Calculated properties

aluminum (110) (clean starting surface, added bromine coverage 4.4 nm⁻²), recoil ejection of AlBr from the surface, kick along the outward normal to the group AlBr as a whole with ligands that it shared with its neighbours, which has 7 Al-Al and 1 Br-Al bonds to the surface and whose Al lies 2.40 Å below the highest atom, 0.90 nm² cell at 0 K by RPBE on r2SCAN geometries (remark: the same calculation in r2SCAN missed its lab check on differences between elements' cohesive energies) → ΔE for removal of neutral AlBr to infinity (all atoms frozen) 1.84 eV
amorphous indium-zinc oxide (2:1 In:Zn), O atom (bonded to 3 In and 1 Zn at 2.03 to 2.20 Å), defect-free, quenched sample 8 by LAK on r2SCAN geometries (remark: such values missed their lab check; a learned potential made the glass) → C_Q (e²qQ/h) of ¹⁷O -2.52 MHz
RuAl in Pm-3m, vanadium diffusion via vacancies, on Al's site, paired with a vacancy of Al by RPBE on r2SCAN geometries (remark: not checked against measurements; a lower, disordered structure isn't counted; the vacancy wasn't relaxed in its final electronic state; in the lowest pair an atom of Ru has filled the Al vacancy and left its own site empty) → impurity–vacancy binding energy (positive if attractive) -0.04 eV
GaN in P6_3mc, gallium recoil atom, wurtzite structure, bonded to 4 N, 192-atom cell at 0 K, kicked about 3° off the line of one of its bonds, towards that neighbour, 3° from pointing at a bonded neighbour, 108° from the c axis, on a line that passes 0.1 Å from the N atom 1.9 Å ahead, one trajectory after a recoil of 27.1 eV by r2SCAN molecular dynamics → final N_vac(Ga) 1, final N_vac(N) 0.00, total number of atoms left in interstitial, off-lattice or antisite positions 3, number of replacement atoms (excluding antisites) 0.00, final distance of the primary recoil atom from its original lattice site 3.2 Å
an intermediate of the gas-phase ligand exchange TaF5 + In(CH3)3 → Ta(CH3)F4 + In(CH3)2F, singlet, with both the old and the new bonds by ωB97M-V//ωB97X-D3(BJ) (remark: not checked against measurements) → relative enthalpy ΔH at 298 K (isolated reactants taken as zero) -74.1 kJ/mol
amorphous indium-gallium oxide (3:1 In:Ga), O atom (neighbours In at 2.12 Å (which has 5 O), In at 2.21 Å (5 O), In at 2.21 Å (6 O), In at 2.23 Å (6 O); 2.67 Å from the defect) at an O vacancy (charge 0; the missing O was bonded to 4 In; nearest metals In at 1.8 Å, In at 2.0 Å, In at 2.4 Å, In at 2.6 Å and In at 3.3 Å) by LAK with a full core hole on r2SCAN geometries (remark: such values missed their lab check; a learned potential made the glass; it may ionize in a larger cell) → shift in the O K-edge absorption threshold with respect to the same atom without the defect -0.38 eV, centre-of-gravity shift of the O K-edge absorption spectrum with respect to the same atom in the defect-free cell 0.01 eV
Ir(EtCp)(cod) adsorbed on Ir(100), cod: 1,5-cyclooctadiene by RPBE//rev-vdW-DF2 (remark: the same calculation in rev-vdW-DF2 missed its lab check) → ΔE_ads (negative for stable adsorption) 0.14 eV, formation energy (reference species: Ir(s), CH4(g), H2(g)) 17.82 eV
zinc-blende GaP in F-43m, Sb on Ga's site, charge 0, atom: P with 3 Ga at 2.39 Å and 1 Sb at 2.61 Å, 2.6 Å from the defect by PBEsol ΔSCF on r2SCAN geometries (remark: such values missed their lab check, which had only other elements; one k-point can split like atoms by about 0.3 eV) → ΔBE(P 2p) vs. defect-free bulk 0.30 eV
MgZnO2 in Pmc21, Ce on Zn's site, an ordered alloy by DD-RSH-CAM (remark: a further charge may be stable; not checked against measurements) → highest stable defect charge state 2 e, lowest thermodynamically stable charge state 0.00 e
tetragonal BaTiO3 in P4mm, Pd atom occupying a Ti lattice site by r2SCAN (remark: the perfect host is probably unstable at 0 K; the spin is unsure; a lower state may be missing) → number of unpaired spins in charge state -3 1, μ_Pd in the PAW sphere at defect charge state q = -3 0.77 μB
polar o-phase (Pca21) Hf0.5Zr0.5O2 (100) film with 6 layers of metal ions and vacuum on both sides, polar axis c, Hf and Zr in alternate planes, with 3 H2O taken up on each face per 26 Å² cell by r2SCAN+rVV10 (remark: not checked against measurements; the bare film is only metastable; some molecules are loosely bound and turn easily; sensitive to the arrangement of H) → change in ionization potential relative to the bare film (from the bulk VBM, averaged over both surfaces) -1.98 eV
the reaction CoCl2* + SiCl3* → CoCl* + SiCl4* on Co/Si-terminated CoSi2(110) by rev-vdW-DF2 (remark: this method missed its lab check; the saddle is only one stage's, and another may be higher; a much lower path may exist; DFT didn't follow the whole path) → reaction barrier referenced to the separately adsorbed reactants 2.14 eV
WO3 in P2_1/c, vanadium atom occupying a W lattice site, in the growth that favours it most, with chemical potentials relative to the elements of -5.89 eV for V and -5.96 eV for W by r2SCAN with HSE06 band edges (remark: not checked against measurements) → formation energy (charge +3, Fermi level at VBM) -1.44 eV, formation energy (charge +2, Fermi level at VBM) -0.68 eV, formation energy (charge 0, Fermi level at VBM) 2.10 eV, formation energy (charge -1, Fermi level at VBM) 2.92 eV
Co in P6_3/mmc, He interstitial defect, ferromagnetic, most stable site, He next to 3 Co by RPBE → minimum He-Co distance 1.73 Å, He offset from the nearest ideal Co position 1.50 Å
amorphous indium tungsten oxide (In:W = 5:1 in atomic ratio) with interstitial hydrogen, mean over samples by DD-PBE0 (remark: a learned potential made the glass; not checked against measurements; single trapped electrons weren't searched, and may be lower in hybrids) → position of the (+1/-1) defect level below the bottom of the conduction band (energetically most favourable site for each charge, hydride centres only at -1) -0.32 eV, E_CBM − ε(+1/-1), each charge state in its own ground-state site 0.10 eV
TaN in P-62m, Na diffusion via vacancies, on Ta's site, paired with a vacancy of Ta by r2SCAN (remark: not checked against measurements; activation energies built on it missed their lab check) → Em in the (001) plane 4.00 eV, upper bound on the 3D migration barrier 4.45 eV, maximum saddle-point energy of the dopant-moving jumps, with the lowest dopant–vacancy pair as zero 1.36 eV
a-InGaZnO (In:Ga:Zn = 1:4:1), O atom (bonded to 1 In and 2 Ga; 3.99 Å from the defect) at an O vacancy holding two H (charge +2; as one H on metal and a hydroxyl; the missing O was bonded to 3 Ga; nearest metals Ga at 1.5 Å, Zn at 2.9 Å, Ga at 3.0 Å, Ga at 3.0 Å and Ga at 3.0 Å) by r2SCAN (remark: such values missed their lab check; a learned potential made the glass; includes a lasting rearrangement of the glass; the sign means little, as η is near 1) → C_Q (e²qQ/h) of ¹⁷O 5.44 MHz, quadrupole asymmetry parameter η 0.97
clean monoclinic HfO2(-111) slab, C atom (bonded to H, C and S; one of 2 alike) of intact adsorbed thiophene, coverage 0.76 per nm² by PBEsol ΔSCF on r2SCAN+rVV10 geometries (remark: its lab check passed, but had no case like this) → binding energy Eb of the carbon 1s level with respect to the vacuum level of the surface without adsorbates (calibrated to one measured line) 290.41 eV
interstitial Si near the interface of SiO2 on Si(001) (model 3), 1.0 Å into the amorphous SiO2 from interface 1, bonded to 3 O at charge +2, bonded to 1 H + 3 Si at charge 0 by HSE06 (remark: one site in one model; one charge is only metastable; includes a wider rearrangement of the stack; the defect moves or rebonds away from this site; this method missed its lab check) → thermodynamic transition level ε(+1/0) relative to the valence band maximum of amorphous SiO2 2.23 eV, EC − Et (+1/0, a-SiO2) 5.24 eV
ZnInGaO4 in R3m, Pb atom occupying an In lattice site, ordered model, charge +1, no free-carrier scattering, 1e20 defects/cm³ by r2SCAN + T-matrix and Boltzmann transport (remark: this method missed its lab check on dopants that give free carriers; the defect's scattering is probably a little low; the real, disordered material conducts heat much less well) → mode-averaged phonon-defect scattering rate at ν = 0.5 THz 0.015 ns⁻¹, mode-averaged phonon-defect scattering rate at ν = 1 THz 0.25 ns⁻¹, mode-averaged phonon-defect scattering rate at ν = 1.5 THz 1.7 ns⁻¹, mode-averaged phonon-defect scattering rate at ν = 2 THz 23 ns⁻¹, mode-averaged phonon-defect scattering rate at ν = 3 THz 36 ns⁻¹, mode-averaged phonon-defect scattering rate at ν = 4 THz 44 ns⁻¹
Co substituting for Al at the Σ5 (310)[001] symmetric tilt grain boundary in θ-CuAl2, 1.1 solute atoms per nm² by PBEsol + Landauer transport (remark: the same calculation in r2SCAN missed its lab check on pure metals' clean boundaries; may include another fault beside the boundary; may not be converged) → change in specific resistance relative to the clean grain boundary 0.134 fΩ m², specific resistance (resistance × area) 0.581 fΩ m², ⟨R⟩, average electron reflection probability 35.7 %, Landauer conductance per unit cross-sectional area 0.6148 ×10¹⁵ S/m²
clean Si(111)-2×2 with adatoms, band of the Si-H stretch of SiH bonded to three Si (one mode per cell) at the reacting site after the step SiH2Cl2(g) → SiHCl2* + H* (at an adatom and the nearest rest atom (bare Si and bare Si)), 1.5 nm² cell by r2SCAN+rVV10 (remark: the product may have lower forms) → band position (harmonic approximation) 2158 cm⁻¹, Morse-corrected vibrational frequency 2079 cm⁻¹, vibrational wavenumber in the harmonic approximation with hydrogen exchanged for deuterium 1552 cm⁻¹
an N vacancy with added 2 F near the interface of pseudomorphic Al0.25Ga0.75N on GaN(0001), 1.0 Å into the Al0.25Ga0.75N from interface 1, the Ga face, (0001), of GaN against Al0.25Ga0.75N by HSE06 (remark: one site in one model) → spin-only total magnetic moment of the supercell, charge state +1 0.00 μB
Mo(110) (clean surface), Al atom (bonded to 3 H and N, and to 3 Mo of the surface) of intact adsorbed AlH3(NMe3), coverage 0.89 per nm² by r2SCAN ΔSCF on r2SCAN+rVV10 geometries (remark: its lab check passed, but had no case like this; its calibration, in a metal, may not carry over; at best metastable, as a reacted form is lower) → BE(Al 2p3/2) relative to the Fermi edge with single-line experimental calibration 73.21 eV
V_O–Cl complex near the SiO2/polar GaN interface, 0.7 Å into the amorphous SiO2 from interface 1, the Ga face, (0001), of GaN against SiO2 by r2SCAN (remark: one site in one model; not checked against measurements) → energy gain on capture of a free Cl atom (positive if bound) without change of the charge state +1 4.63 eV, energy gain on capture of a free Cl atom (positive if bound) without change of the charge state 0 3.24 eV, Cl BE w.r.t. isolated atom (Fermi level at GaN VB maximum, positive = bound) 3.26 eV, Eb vs. free Cl atom (EF = Ev + Eg/2 in GaN, > 0 if bound) 4.43 eV
theta-Al2O3 in C2/m, Mg on Al's site next to Si on Al's site, in its lowest form at each charge by HSE06 (remark: the pair may not be bound; a charge isn't stable at this strain; not checked against measurements) → thermodynamic transition level ε(0/-2) relative to the valence band maximum under +2% biaxial strain in the (001) plane 6.507 eV
SrF2 in Fm-3m, fluorite-type structure, in tension along [111], other stresses relaxed by r2SCAN → minimum eigenvalue of the acoustic tensor at 12.5% tensile strain 12.1 GPa
4H-SiC(0001), with one OH on each top Si atom, reaction O-H* + SiH3(NiPr2) → O-SiH3* + HNiPr2 (first ligand exchange), 0.98 nm² cell by r2SCAN+rVV10 (remark: not checked against measurements; on the hexagonally stacked one of this polytype's two terraces; the by-product is still bonded) → reaction energy ΔE, separated reactants → adsorbed products (before desorption) -0.35 eV
short-circuited TiN(111)/ZrO2(001)/TiN(111) capacitor with a polar Pca2_1 film and Ti-terminated electrodes, 8 cation planes thick, rock-salt TiN strained to fit the film, abrupt single-domain model, polarization counted from cubic fluorite, with 1/2 F added for each outermost cation at its top interface, polarized away from the top interface, at the interface that the polarization points away from by r2SCAN+rVV10 (remark: not checked against measurements) → maximum O–cation rumpling at the film's termination (positive for O outward) 1.70 Å
gaseous InCl2(hmds)⁺, doublet, cation of: (bis(trimethylsilyl)amido)dichloroindium by ωB97X-D3(BJ) → central atom–ligand distance d(In–Cl) 2.263 Å, internuclear separation R(In–N) 2.113 Å, θ(Cl–In–Cl) 135 °, Cl-In-N bond angle 112 °
short-circuited TiB2(0001)/HfO2(001)/TiB2(0001) capacitor with a polar Pca2_1 film and B-terminated electrodes, 8 cation planes thick, AlB2-type TiB2 strained to fit the film, abrupt single-domain model, polarization counted from cubic fluorite by PBEsol on r2SCAN+rVV10 geometries (remark: not checked against measurements) → electric field across the film thickness (negative when opposing the polarisation) 4.6 MV/cm
wurtzite AlN in P63mc, Ca on Al's site next to Ca on Al's site, charge 0, spin 1, about C1 symmetry, nucleus: Al with 4 N at 1.85 to 1.95 Å, 4.93 Å from the atom with the most spin by r2SCAN on HSE06 geometries (remark: the isotropic part lacks core polarization) → isotropic component of the aluminum-27 hyperfine interaction -9.85 MHz, axial part b of the aluminum-27 hyperfine interaction (A∥ = A_iso + 2b) 0.34 MHz